## AgSnTlS3 (space group Cmcm), (001) biaxial strain, ε = +0.8%
DFT-PBEsol results
calculated band gap: 0.00 eV

## Ag2AuCu5 (space group Amm2), under 15 GPa
DFT-PBEsol results
remark: doubtful: two programs disagree under PBEsol
index of refraction at 589 nm: 1.097
index of refraction at 193 nm: 1.163